DFT results

DFT (LDA) gives a (11-20) slab of SrZrO2 [#160] (7.3 Å film) an electron work function of 1.88 eV.

hybrid DFT (HSE06) predicts that a neutral Se vacancy (site 3 of 3) in In2Ga2SSe3 [P3m1] (32-atom cell) (remark: doubtful) has a calculated widest gap in the density of states around EF of 0.501 eV.

r2SCAN+D4 gives a (001) slab of rock-salt indium(III) nitride [#225] (14.0 Å film) an electron work function of 4.28 eV.

PBE+D3(BJ) predicts that P substituting for S in In4Te2SeS [P3m1] (1 in 4) (remark: doubtful: the moment doesn't fit the electron count, so bands are partly filled on this k-mesh) has a calculated energy gap between occupied and unoccupied states of 0.000 eV.